orthorhombic ordered CsCl₀.₆Br₀.₄ [Immm]; PET-OMat-S (machine-learned potential); bulk modulus K 12 GPa
trigonal PbSi₅C₆ [P3m1]; DFT (PBEsol); bulk modulus K 192 GPa
rhombohedral ordered InP₀.₅As₀.₂₅Sb₀.₂₅ [R3m]; PET-OMat-S (machine-learned potential); bulk modulus K 47 GPa
orthorhombic AgNb [Cmmm]; DFT (PBE); bulk modulus K 137 GPa
trigonal Te [P3121]; SevenNet-0 (machine-learned potential) (remark: doubtful: it relaxed to a cell whose proportions differ from the given one's by over 8%); bulk modulus K 3 GPa; vs experiment: bulk modulus 23.02 GPa (hexagonal)
tetragonal ordered Zr₀.₂Hf₀.₈N [I4/mmm]; PET-OMat-S (machine-learned potential); bulk modulus K 252 GPa
rhombohedral GaBiN₂ [R3̄m]; PET-MAD-S 1.6 (machine-learned potential); bulk modulus K 181 GPa
hexagonal NbSiC₂ [P6₃mc]; PET-OMat-S (machine-learned potential); bulk modulus K 184 GPa
orthorhombic TaHfSiGe [Pmn2₁]; PET-OMat-S (machine-learned potential); bulk modulus K 138 GPa
tetragonal ordered Ta₀.₅Nb₀.₅C [P4/mmm]; RPBE; bulk modulus K 304 GPa
cubic ordered Cd₀.₅Zn₀.₅Ga₂O₄ [F4̄3m]; MACE-MPA-0+D3(BJ) (machine-learned potential); bulk modulus K 165 GPa
tetragonal CaEu [P4/mmm]; SevenNet-0 (machine-learned potential) (remark: not the ground state); bulk modulus K 16 GPa